{"formula": "Li2BeCl4", "sg": "R-3", "xc": "r²SCAN0", "cell volume per atom [Å³ per atom]": 22.5}
{"formula": "MnO₆SnZn₂", "sg": "P1̄", "xc": "r²SCAN+U+rVV10", "cell volume per atom [Å³ per atom]": 11.0}
{"formula": "Ga₂GeSb", "sg": "I4̄2d", "xc": "DFT (r2SCAN)", "cell volume per atom [Å³ per atom]": 25.8}
{"formula": "ScNi2Al2Si", "sg": "Cmcm", "xc": "DFT (r2SCAN)", "cell volume per atom [Å³ per atom]": 14.4}
{"formula": "TiMoSi2", "sg": "Pnma", "xc": "DFT (r2SCAN)", "cell volume per atom [Å³ per atom]": 14.5}
{"formula": "Co₂NbTe₆", "sg": "R3m", "xc": "r²SCAN+rVV10", "cell volume per atom [Å³ per atom]": 24.8}
{"formula": "F₃InTa", "sg": "P1", "xc": "DFT (r2SCAN)", "cell volume per atom [Å³ per atom]": 17.7}
{"formula": "Ga₂Mg₃O₄", "sg": "P3̄m1", "xc": "DFT (r2SCAN)", "cell volume per atom [Å³ per atom]": 11.1}
{"formula": "AlGaGeO₅", "sg": "P2/m", "case": "without spin polarization", "xc": "r²SCAN+U", "cell volume per atom [Å³ per atom]": 10.0}
{"formula": "ScTa3Fe6Co2", "sg": "P3m1", "xc": "DFT (r2SCAN)", "cell volume per atom [Å³ per atom]": 13.6}
{"formula": "MoNb₂O₆", "sg": "P2₁/c", "xc": "DFT (r2SCAN)", "cell volume per atom [Å³ per atom]": 11.4}
{"formula": "PtGa2Sn2", "sg": "C2/c", "case": "no spin", "xc": "DFT (r2SCAN)", "cell volume per atom [Å³ per atom]": 21.0}
{"formula": "CuHfO₆Y₂", "sg": "P2₁/c", "xc": "DFT (r2SCAN)", "cell volume per atom [Å³ per atom]": 12.1}
{"formula": "GeInN₃Zn", "sg": "P2₁", "xc": "DFT (r2SCAN)", "cell volume per atom [Å³ per atom]": 12.6}
{"formula": "Cl₅CoCs₂ITl", "sg": "I4/mmm", "xc": "r²SCAN+rVV10", "cell volume per atom [Å³ per atom]": 30.9}
{"formula": "CoGdMnO₆Sr", "sg": "P1", "xc": "r²SCAN+U", "cell volume per atom [Å³ per atom]": 11.2}
{"formula": "P₄S₁₀", "sg": "R3c", "xc": "r²SCAN+rVV10", "cell volume per atom [Å³ per atom]": 27.2}
{"formula": "CdMgO₃Zn", "sg": "P2₁/m", "xc": "DFT (r2SCAN)", "cell volume per atom [Å³ per atom]": 12.5}
{"formula": "Ag₂AsIn", "sg": "Pmm2", "xc": "r²SCAN+rVV10", "cell volume per atom [Å³ per atom]": 22.6}
{"formula": "Au₂S₄Sc₂Sn", "sg": "P3m1", "xc": "r²SCAN+rVV10", "cell volume per atom [Å³ per atom]": 22.3}
{"formula": "O₃SrTc", "sg": "Cmc2₁", "xc": "DFT (r2SCAN)", "cell volume per atom [Å³ per atom]": 12.6}
{"formula": "Fe₄Ge₂TaTi", "sg": "P4/mmm", "xc": "DFT (r2SCAN)", "cell volume per atom [Å³ per atom]": 12.7}
{"formula": "ordered TlSn₀.₅Ge₀.₅Te₂", "sg": "I4̄2m", "xc": "DFT (r2SCAN)", "cell volume per atom [Å³ per atom]": 33.7}
{"formula": "Ga2B", "sg": "P-1", "xc": "DFT (r2SCAN)", "cell volume per atom [Å³ per atom]": 15.9}